{"compound": "Ba₅Nb₁.₅Ta₂.₅O₁₅", "space_group": "P3̄m1, #164", "system": "random substitutional alloy", "method": "HSE06 hybrid DFT", "computed band gap [eV]": 4.27}
{"compound": "Sn₀.₄₈₅Zr₀.₅₁₅Se₂", "space_group": "P3̄m1, #164", "system": "random substitutional alloy", "method": "HSE06 hybrid DFT", "computed band gap [eV]": 0.77}
{"compound": "Ga₀.₉₃₈Fe₀.₀₆₂As", "space_group": "F4̄3m, #216", "system": "random substitutional alloy", "method": "HSE06 hybrid DFT", "computed band gap [eV]": 1.18}
{"compound": "monoclinic GdBr₂Cl", "space_group": "C2/m, #12", "method": "r2SCAN+rVV10", "computed band gap [eV]": 3.52}
{"compound": "CuAl₀.₉Sc₀.₁O₂", "space_group": "R3̄m, #166", "system": "random substitutional alloy", "method": "HSE06 hybrid DFT", "computed band gap [eV]": 3.52}
{"compound": "LuNb0.35Ta0.65O4", "space_group": "C2/c", "system": "random alloy", "method": "HSE06 hybrid DFT", "computed band gap [eV]": 5.32}
{"compound": "2-MnP₄", "method": "r2SCAN meta-GGA", "computed band gap [eV]": 0.63, "lab value": "MnP4 (monoclinic 8-layer (8L), C2/c): band gap 0.28 eV (single crystal, thermal gap, twice the resistivity activation energy, resistivity vs temperature)"}
{"compound": "Ba5Nb0.5Ta3.5O15", "space_group": "P-3m1", "system": "random alloy", "method": "HSE06 hybrid DFT", "computed band gap [eV]": 4.42}